Q: What does r2SCAN molecular dynamics give for the silicon recoil atom in Si3N4 (β-Si3N4 structure, bonded to 4 N, 182-atom cell at 0 K, kicked along [-0.9 -0.1 1 -0.09], 56° from pointing at a bonded neighbour, on a line that passes 1.3 Å from the N atom 3.0 Å ahead, one trajectory after a recoil of 81 eV)?
A: The ΔE_pot at 37.07 fs (relative to the pristine crystal) is 51.18 eV and the ΔE_pot at 55.72 fs (relative to the pristine crystal) is 54.42 eV.

Task: estimate the LAK on r2SCAN geometries result for an H atom (of a hydroxyl; nearest O at 0.988 and 1.74 Å; its O has Zn at 1.92 Å (which has 4 O), Zn at 2.01 Å (4 O), In at 2.45 Å (6 O)) at interstitial H (charge +1; as a hydroxyl; nearest metals Zn at 2.3 Å, Zn at 2.5 Å, Ga at 2.5 Å, In at 2.9 Å and Ga at 3.0 Å) in a-In–Ga–Zn–O with cation ratio In:Ga:Zn = 1:1:2 (remark: such values missed their lab check, which had only other elements; a learned potential made the glass).
Answer: C_Q(²H) 0.222 MHz and η_Q 0.03

In the lab, Ga2Cu (P4/mmm) shows a = 2.83, c = 5.839 Å (θ, tetragonal).
Q: What does GGA-PBEsol give for θ-Ga2Cu (P4/mmm, No. 123)?
A: The lattice parameter along the a axis is 2.802 Å and the unit-cell parameter c is 5.747 Å.

Q: What does transition-state theory on optB88-vdW//r2SCAN+rVV10 give for the reaction HfCp(OMe)3 → Hf(C5H5)(OMe)2* + OMe* (with one of the surface's OH pulled off it and onto the Hf; HfCp(OMe)3 = (cyclopentadienyl)trimethoxohafnium) on hydroxylated monoclinic ZrO2(-111) with 4.5 bridging OH nm⁻² (1.33 nm² cell, gas at 10 Pa) (remark: r2SCAN+rVV10 missed its lab check on sticking probabilities; includes a rearrangement of the surface; the product can fall back, so it assumes a further step that takes 1 s; the product is barely a minimum; with estimated vibrations)?
A: The base-10 logarithm of the per-site net rate in s⁻¹ at 150 °C, assuming no competing reactions is -10.4, the base-10 logarithm of the per-site net rate in s⁻¹ at 250 °C, assuming no competing reactions is -8.2, the base-10 logarithm of the per-site net rate in s⁻¹ at 350 °C, assuming no competing reactions is -6.7 and the base-10 logarithm of the per-site net rate in s⁻¹ at 450 °C, assuming no competing reactions is -5.6.

Q: What does r2SCAN+rVV10//rev-vdW-DF2 give for SiFI3 on Si-terminated CoSi2(111) (remark: the same calculation in rev-vdW-DF2 missed its lab check on binding energies)?
A: The adsorption free energy in the harmonic approximation at 200 °C and 10 Pa is 0.70 eV, the adsorption free energy in the harmonic approximation at 300 °C and 10 Pa is 0.97 eV and the adsorption free energy in the harmonic approximation at 400 °C and 10 Pa is 1.23 eV.

Q: What does B2GP-PLYP-D3(BJ)//ωB97X-D3(BJ) give for gaseous RuI2(CO) (name: carbonyldiiodoruthenium) (remark: not checked against measurements)?
A: The vertical ionization potential is 8.45 eV and the adiabatic electron affinity is 3.42 eV.

Q: What does optB88-vdW//rev-vdW-DF2 give for the conversion of Ta(CH3O)5(g) + 5 AlI3(g) into elemental Ta(s) + 5 Al(CH3O)I2(g) + 5/2 I2(g) (remark: this method missed its lab check, putting depositions too far uphill)?
A: The electronic energy change of the reaction, ΔE is 4.58 eV, the thermodynamic driving force as ΔG of reaction at 200 °C, each gas at 1 bar is 3.33 eV, the thermodynamic driving force as ΔG of reaction at 300 °C, each gas at 1 bar is 3.07 eV and the thermodynamic driving force as ΔG of reaction at 400 °C, each gas at 1 bar is 2.82 eV.

Task: estimate the optB88-vdW//rev-vdW-DF2 result for the reaction Ti(N(CH3)2)2(Cp)* → Ti(N(CH3)2)(Cp)* + N(CH3)2* on Si-terminated TiSi(210) (axes b < c < a) (remark: the same calculation in rev-vdW-DF2 missed its lab check).
Answer: E_a from the adsorbed reactant 0.37 eV

Q: What does PBEsol ΔSCF on r2SCAN+rVV10 geometries give for a C atom (in C11H20O2; bonded to 4 C; one of 2 alike) of reacted 2,2,6,6-tetramethyl-3,5-heptanedione (enol) (turned into C12H23O2 (with CH3 from the slab, on Si)) on CH3-functionalized a-SiO2 with 4.1 Si-CH3 sites per nm² (coverage 0.34 per nm²) (remark: its lab check passed, but had no case like this; one small patch, and a learned potential made the glass; other products may be lower)?
A: The C 1s XPS peak position on a binding-energy scale zeroed at the adsorbate-free surface's vacuum level and calibrated with one measured line is 289.82 eV.

Task: estimate the PBE0-D3(BJ)/SMD//B3LYP-D4 result for the wet-etch step in which HF and H3O⁺ in water jointly break the Si-O bond of the SiO2 cluster model SiF3-OSiH3 (3 further explicit waters, etchant at 1 mol/L, its parts already together, associative path) (remark: this method missed its lab check).
Answer: Gibbs energy ΔG of the post-reactive complex relative to the reactants at infinite separation (25 °C) 35.2 kJ mol⁻¹

Q: What does HSE06 on r2SCAN geometries give for an In atom (bonded to 5 O at 2.07 to 2.23 Å) in amorphous In-Ga-Zn oxide (In:Ga:Zn = 5:1:6) (defect-free, quenched sample 1) (remark: such values missed their lab check, which had only other elements; a learned potential made the glass; the sign means little, as η is near 1)?
A: The ¹¹⁵In C_Q is 226 MHz.

Q: What does HISS give for interstitial Cl in non-crystalline Ga2O3 (at a site where it rests at charge -1 as a chloride ion, with Cl bonded to Ga at 2.31 Å, Ga at 2.35 Å, Fermi level at the conduction band minimum, against ½Cl2) (remark: a learned potential made the glass; not checked against measurements; one site in one model)?
A: The E_f (q = -1) is -2.05 eV.

Task: estimate the harmonic transition-state theory on r2SCAN+rVV10//rev-vdW-DF2 result for the reaction NH3* → NH2* + H* on Ni(111) (remark: the same calculation in rev-vdW-DF2 missed its lab check on barriers).
Answer: log10(k_1/s⁻¹), forward step, T = 200 °C 0.3, log10(k_1/s⁻¹), forward step, T = 300 °C 2.4, log10(k_1/s⁻¹), forward step, T = 400 °C 3.9, lg(k_rev/s⁻¹) at 300 °C, site-normalised, unit coverages 1.9 and log10 of the fraction of gas-phase collisions with the surface that lead to reaction at 300 °C -4.4

Task: estimate the rev-vdW-DF2//r2SCAN+rVV10 result for the etch step *GaF2 + HF(g) → *GaF2-F + H (on 1 O) (HF splitting its H-F bond; once the site has reacted with 2 HF) on bare amorphous InGaZnO4 (1.16 nm² cell) (remark: not checked against measurements; one patch of a glass that a learned potential made).
Answer: ΔE_ads before reaction (negative if bound) -0.51 eV

Q: What does r²SCAN give for a dangling bond on a Si atom with two Si-Ge bonds and one Si-Si bond near the interface of a HfO2/SiO2 gate stack on Si0.75Ge0.25(001) pseudomorphically strained to Si (0.6 Å into the Si0.75Ge0.25 from interface 4, the lower (001) face of Si0.75Ge0.25 against SiO2, total charge 0, reaction: Si• + HF → Si-F + H) (remark: one path at one site in one model; a route with other bond changes is lower; the released atom ends up bonded, not free; not checked against measurements)?
A: The saddle-point energy relative to the neutral dangling bond and HF at infinite separation is 1.38 eV.

Q: What does LAK on r2SCAN geometries give for a Zn atom (neighbours O at 1.89, 1.96, 2.05 and 2.11 Å; H at 1.77 Å; nearest metal In at 3.01 Å; 1.77 Å from the defect) at an O vacancy holding two H (charge +1; as two H on metals; the missing O was bonded to 2 In and 1 Zn; nearest metals Zn at 1.8 Å, In at 2.1 Å, In at 2.2 Å, In at 3.2 Å and In at 3.4 Å) in amorphous In-Zn oxide (In:Zn = 1:1) (remark: a learned potential made the glass; the structure isn't a minimum in HSE06; the isotropic part lacks core polarization; this form is never the stable one in HSE06)?
A: The a_iso(⁶⁷Zn) is -40.0 MHz, the smallest-magnitude ⁶⁷Zn A-tensor principal component is -20.2 MHz, the intermediate-magnitude principal component of the zinc-67 hyperfine interaction is -47.1 MHz and the zinc-67 principal hyperfine parameter A of largest magnitude is -52.5 MHz.

Q: What does LAK on r2SCAN geometries give for an O atom (bonded to 4 In; 3.16 Å from the defect) at an O vacancy holding one H (charge +1; as H on metal; the missing O was bonded to 2 In and 1 Ga; nearest metals Ga at 1.8 Å, In at 2.6 Å, In at 2.6 Å, Ga at 2.9 Å and In at 3.6 Å) in amorphous indium gallium oxide with an atomic In:Ga ratio of 3:1 (remark: such values missed their lab check; a learned potential made the glass)?
A: The C_Q (e²qQ/h) of ¹⁷O is -3.60 MHz.

Q: What does a collision-limit estimate on r2SCAN-D4//PBE0-D3(BJ) give for the gas-phase reaction BFCl2 → BFCl + Cl (remark: not checked against measurements)?
A: The upper-limit estimate of log10(k_∞ / s⁻¹) at T = 200 °C is -36.9, the upper-limit estimate of log10(k_∞ / s⁻¹) at T = 300 °C is -27.5 and the upper-limit estimate of log10(k_∞ / s⁻¹) at T = 400 °C is -20.9.

Task: estimate the r²SCAN result for InGaZnO4:Ta (R3m, 25% substitution on the Ga site, [Ta] = 3.1×10²¹ cm⁻³) (crystal with Ga and Zn in separate layers, periodic array of neutral dopants, at the undoped r2SCAN lattice, no spin-orbit coupling) (remark: not checked against measurements; dopant states pin the Fermi level, so the carrier count is an estimate).
Answer: magnetic moment per impurity atom 0.66 μB, magnetisation projected onto the Ta atom 0.41 μB and magnetic moment on the neighbours of Ta 0.00 μB

Q: What does ωB97M-V//ωB97X-D3(BJ) give for the gas-phase dissociation IrMeF⁺ (rearranged) → IrMe⁺ + F (remark: not checked against measurements)?
A: The dissociation energy D_0 is 3.67 eV.

Q: What does harmonic transition-state theory on r2SCAN+rVV10//rev-vdW-DF2 give for the decomposition of surface-bound CCC(C)O to surface-bound CCCC and oxygen adatom on Ru(10-11) (remark: the same calculation in rev-vdW-DF2 missed its lab check on barriers)?
A: The log10(k_1/s⁻¹), forward step, T = 200 °C is -0.4, the log10(k_1/s⁻¹), forward step, T = 300 °C is 1.7, the log10(k_1/s⁻¹), forward step, T = 400 °C is 3.3 and the lg(k_rev/s⁻¹) at 300 °C, site-normalised, unit coverages is -3.6.

Task: estimate the PBEsol on rescaled r2SCAN geometries result for a free-standing 1.04 nm diameter [110] nanowire of W (Im-3m) (24 atoms per repeat, 300 K, current along the wire) (remark: not checked against measurements).
Answer: G_ball (ΔE_F = -0.2 eV) 9.23 G₀, G_ball (ΔE_F = -0.1 eV) 8.19 G₀, G_ball (ΔE_F = +0.1 eV) 7.54 G₀ and G_ball (ΔE_F = +0.2 eV) 6.55 G₀

Task: estimate the rev-vdW-DF2 result for solid Rh(C16H27)(C2H4)2 (C16H27 has SMILES Cc1c(C(C)C)c(C(C)C)[c-](C)c1C(C)C) (molecular crystal, space group P21/c, 4 formula units per primitive cell) (remark: this method missed its lab check on differences between like compounds; this functional's sublimation energies depend on the pseudopotentials).
Answer: static energy of sublimation ΔE_sub, phonons and molecular vibrations excluded 115.4 kJ mol⁻¹, molar enthalpy of sublimation at T = 298 K, taken as the electronic sublimation energy minus 2RT 110.4 kJ mol⁻¹, ΔE (crystal → unrelaxed gas-phase molecules) 120.9 kJ mol⁻¹ and ΔE_intra (crystal conformation → relaxed gas-phase conformation) -5.5 kJ mol⁻¹

Task: estimate the HSE result for C_i migration in cubic Y2O3 (path: the lowest for long-range travel, charge +4) (remark: not checked against measurements).
Answer: activation barrier for hopping 2.09 eV

Task: estimate the r2SCAN+rVV10 result for the band of the antisymmetric C-H stretch of CH3 bonded to Si (6 modes per cell) at the reacting site after the step N-H* + SiMe3(NMe2) → N-SiMe3* + HNMe2 on Si(100)-(2×1) with coadsorbed NH2 and H (one pair per dimer, all NH2 along one edge of the dimer row) (1.2 nm² cell) (remark: the product may have lower forms).
Answer: mean bond distance of the stretching bonds 1.094 Å and longitudinal Cartesian force constant between the bonded atoms 30.0 eV/Å²

Task: estimate the r2SCAN+rVV10 result for the reaction Mo(CO)5* + H2 → Mo(CO)4(H2)* + CO on Mo(CO)5* on a-TiO2 (4.1 OH/nm², formed via Mo(CO)6 → Mo(CO)5* + CO) (1.46 nm² cell) (remark: not checked against measurements; one patch of a glass that a learned potential made).
Answer: final-state energy with products adsorbed, relative to reactants at infinite separation 0.73 eV, E(separated products) − E(separated reactants) 0.92 eV and byproduct desorption energy, E_des 0.19 eV

Task: estimate the transition-state theory on rev-vdW-DF2//r2SCAN+rVV10 result for the reaction O-[C6H11]* + Hf(NMe2)4 → O-Hf(NMe2)3* + [C6H11]NMe2 (Hf(NMe2)4 = tetrakis(dimethylamido)hafnium) at a full inhibitor layer of 3-hexyne (bound by hexyne + H* → C6H11*; 2.8 per nm²), less one molecule per cell, on Cu2O(100) slab with 5.6 bridge-bonded OH per nm² (native Cu oxide model) (1.43 nm² cell, gas at 10 Pa) (remark: not checked against measurements; an unconfirmed saddle; other bonds change too; the separated products may be too high; with estimated vibrations).
Answer: base-10 logarithm of the per-site net rate in s⁻¹ at 150 °C, assuming no competing reactions -19.5, base-10 logarithm of the per-site net rate in s⁻¹ at 250 °C, assuming no competing reactions -17.0 and base-10 logarithm of the per-site net rate in s⁻¹ at 350 °C, assuming no competing reactions -15.3

Task: estimate the r2SCAN+rVV10 result for silicon-doped tetragonal-phase Hf0.5Zr0.5O2 (P42/nmc), doping level 6.25% of cation sites (clamped to the polar phase's (001) plane at +1% biaxial strain, in its own lowest orientation, one quasi-random Hf15Zr15Si2O64 cell) (remark: not checked against measurements; the tetragonal cell is distorted, and is tetragonal only on average).
Answer: tr(ε_∞)/3 4.74

Q: What does PBEsol on r2SCAN+rVV10 geometries give for a vacuum-separated HfO2 (112) slab containing 8 cation planes and constructed from the tetragonal structure (space group P42/nmc) (indexed on a 3.6 × 3.6 × 5.2 Å cell, with 3 HCl taken up on each face per 36 Å² cell) (remark: not checked against measurements; it may have no barrier to the lower form; only metastable)?
A: The E_surf (mean of both faces, relative to the crystal and free HCl at 0 K) is -0.27 J m⁻², the energy above the monoclinic bulk (space group P21/c), with HCl referenced to the free molecule at 0 K is 57.8 meV per cation and the energy of adsorption on the initially bare film, per HCl (negative when energetically favoured) is -1.494 eV.

Task: estimate the ωB97M-V//ωB97X-D3(BJ) result for gaseous GeMeF (name: fluoro(methyl)germanium).
Answer: E(cation//cation) − E(cation//neutral) -0.27 eV and ΔE for anion relaxation from the neutral equilibrium structure -0.12 eV

Task: estimate the transition-state theory with Eckart tunneling on ωB97M-V//ωB97X-D3(BJ) result for Al(CH3)2Cl + N2H4 → Al(NH2NH)(CH3)Cl + CH4 (gas-phase protonolysis) (remark: this method missed its lab check on rates).
Answer: base-10 logarithm of the high-pressure-limit probability of reaction per collision at 100 °C -7.6, base-10 logarithm of the high-pressure-limit probability of reaction per collision at 200 °C -7.2, base-10 logarithm of the high-pressure-limit probability of reaction per collision at 300 °C -6.9 and base-10 logarithm of the high-pressure-limit probability of reaction per collision at 400 °C -6.6

Q: What does scalar-relativistic MP2 give for a two-atom system of uncharged Mn and Rb in free space (lowest electronic state found, spin-unrestricted) (remark: less sure, as one determinant describes the pair poorly; unlike r2SCAN's)?
A: The net number of unpaired electrons at 2.4 Å is 6.